Computed values

| crystal | space group | case | theory | calculated band-gap energy [eV] |
|---|---|---|---|---|
| LuPdCuSn | F-43m | on the lattice of ScPdCuSn | DFT-r2SCAN | 0.00 |
| orthorhombic Cs$_2$SeF$_2$Br$_3$Cl | Fmm2 | - | DFT-HSE06 | 2.80 |
| trigonal BaLaAu$_2$As$_2$ | P$\bar{3}$m1 | - | DFT-r2SCAN | 0.00 |
| tetragonal Au$_2$AgGa | P4/mmm | lattice fixed to that of Pd$_2$AgGa | DFT-HSE06 | 0.00 |